HISS+SOC run on MgTe2 (No. 58) finished: theoretical E_g (direct) = 1.784 eV